Computed values

Calculations on the gas-phase reaction [Sn(OEt)2]2 → 2 Sn(OEt)2 with r2SCAN-D4//PBE0-D3(BJ) (remark: not checked against measurements) yield a Δ_dissH(298 K) of 165.9 kJ mol⁻¹. Calculations on the gas-phase reaction [BH2(vinyl)]2 → 2 BH2(vinyl) with r2SCAN-D4//PBE0-D3(BJ) (remark: not checked against measurements) yield a Δ_dissH(298 K) of 137.2 kJ mol⁻¹. With r2SCAN-D4//PBE0-D3(BJ), we obtain for the gas-phase reaction [Cd(OtBu)2]2 → 2 Cd(OtBu)2 (remark: not checked against measurements) a Δ_dissH(298 K) of 159.0 kJ mol⁻¹. With ωB97M-V//PBE0-D3(BJ), we obtain for the gas-phase reaction [GaH2(OiPr)]2 → 2 GaH2(OiPr) (remark: not checked against measurements) a Δ_dissH(298 K) of 194.6 kJ mol⁻¹, a Gibbs free energy change of the reaction at 298 K and 1 bar of 132 kJ mol⁻¹, a Gibbs free energy change of the reaction at 500 K and 1 bar of 88 kJ mol⁻¹ and a Gibbs free energy change of the reaction at 700 K and 1 bar of 44 kJ mol⁻¹. Calculations on the gas-phase reaction [TaMe5]2 → 2 TaMe5 with ωB97M(2)//PBE0-D3(BJ) (remark: not checked against measurements; the dimer is a loose pair) yield a Δ_dissH(298 K) of 12.5 kJ mol⁻¹. Calculations on the gas-phase reaction [BH2(SMe)]2 → 2 BH2(SMe) with PBE0-D3(BJ) (remark: not checked against measurements) yield a Δ_dissH(298 K) of 103.5 kJ mol⁻¹ and a reaction entropy at 298 K and 1 bar of 192 J/(mol K). With r2SCAN-D4//PBE0-D3(BJ), we obtain for the gas-phase reaction [InMe2(SMe)]2 → 2 InMe2(SMe) (remark: not checked against measurements) a Δ_dissH(298 K) of 158.6 kJ mol⁻¹. With r2SCAN-D4//PBE0-D3(BJ), we obtain for the gas-phase reaction [AlH2(SH)]2 → 2 AlH2(SH) (remark: not checked against measurements) a Δ_dissH(298 K) of 162.8 kJ mol⁻¹. Calculations on the gas-phase reaction [SnF4]2 → 2 SnF4 with CCSD(T)//PBE0-D3(BJ) yield a Δ_dissH(298 K) of 70.9 kJ mol⁻¹. With ωB97M-V//PBE0-D3(BJ), we obtain for the gas-phase reaction [Ti(vinyl)4]2 → 2 Ti(vinyl)4 (remark: not checked against measurements) a Δ_dissH(298 K) of 33.4 kJ mol⁻¹, a Gibbs free energy change of the reaction at 298 K and 1 bar of -47 kJ mol⁻¹, a Gibbs free energy change of the reaction at 500 K and 1 bar of -97 kJ mol⁻¹ and a Gibbs free energy change of the reaction at 700 K and 1 bar of -144 kJ mol⁻¹. Calculations on the gas-phase reaction [La(OSiMe3)3]2 → 2 La(OSiMe3)3 with ωB97M(2)//PBE0-D3(BJ) (remark: not checked against measurements) yield a Δ_dissH(298 K) of 258.2 kJ mol⁻¹. Calculations on the gas-phase reaction [BCl2Br]2 → 2 BCl2Br with ωB97M(2)//PBE0-D3(BJ) (remark: not checked against measurements; the dimer is a loose pair) yield a Δ_dissH(298 K) of 8.5 kJ mol⁻¹. With PBE0-D3(BJ), we obtain for the gas-phase reaction [Zr(NEtMe)4]2 → 2 Zr(NEtMe)4 (remark: not checked against measurements) a Δ_dissH(298 K) of 58.1 kJ mol⁻¹ and a reaction entropy at 298 K and 1 bar of 290 J/(mol K). Calculations on the gas-phase reaction Ni2Cl4 → 2 NiCl2 with ωB97M-V//PBE0-D3(BJ) (remark: not checked against measurements; spin-contaminated; a ground state's spin is unsure) yield an enthalpy change of dissociation at 298 K of 129.8 kJ mol⁻¹. With ωB97M-V//PBE0-D3(BJ), we obtain for the gas-phase reaction [Y(iPr)3]2 → 2 Y(iPr)3 (remark: not checked against measurements) a Δ_dissH(298 K) of 218.6 kJ mol⁻¹, a Gibbs free energy change of the reaction at 298 K and 1 bar of 151 kJ mol⁻¹, a Gibbs free energy change of the reaction at 500 K and 1 bar of 106 kJ mol⁻¹ and a Gibbs free energy change of the reaction at 700 K and 1 bar of 63 kJ mol⁻¹. Calculations on the gas-phase reaction [BH2(OMe)]2 → 2 BH2(OMe) with ωB97M(2)//PBE0-D3(BJ) (remark: not checked against measurements) yield a Δ_dissH(298 K) of 45.0 kJ mol⁻¹. Calculations on the gas-phase reaction [BH2(NMe2)]2 → 2 BH2(NMe2) with ωB97M(2)//PBE0-D3(BJ) (remark: not checked against measurements) yield a Δ_dissH(298 K) of 82.8 kJ mol⁻¹. With r2SCAN-D4//PBE0-D3(BJ), we obtain for the gas-phase reaction Sc2Cp4Cl2 → 2 ScCp2Cl (remark: not checked against measurements) an enthalpy change of dissociation at 298 K of 153.0 kJ mol⁻¹. Calculations on the gas-phase reaction [Zn(SiMe3)2]2 → 2 Zn(SiMe3)2 with r2SCAN-D4//PBE0-D3(BJ) (remark: not checked against measurements; the dimer is a loose pair) yield a Δ_dissH(298 K) of 79.3 kJ mol⁻¹. With PBE0-D3(BJ), we obtain for the gas-phase reaction [Mg(OiPr)2]2 → 2 Mg(OiPr)2 (remark: not checked against measurements) a Δ_dissH(298 K) of 296.4 kJ mol⁻¹ and a reaction entropy at 298 K and 1 bar of 220 J/(mol K). Calculations on the gas-phase reaction [Sr(OH)2]2 → 2 Sr(OH)2 with ωB97M-V//PBE0-D3(BJ) in PySCF (remark: not checked against measurements) yield a Δ_dissH(298 K) of 251.6 kJ mol⁻¹. With ωB97M(2)//PBE0-D3(BJ), we obtain for the gas-phase reaction [Pb(OiPr)2]2 → 2 Pb(OiPr)2 (remark: not checked against measurements) a Δ_dissH(298 K) of 179.9 kJ mol⁻¹. With CCSD(T)//PBE0-D3(BJ), we obtain for the gas-phase reaction [Ag(NH2)]2 → 2 Ag(NH2) (remark: not checked against measurements) a Δ_dissH(298 K) of 189.8 kJ mol⁻¹. With ωB97M(2)//PBE0-D3(BJ), we obtain for the gas-phase reaction [Zr(NHMe)4]2 → 2 Zr(NHMe)4 (remark: not checked against measurements) a Δ_dissH(298 K) of 174.0 kJ mol⁻¹.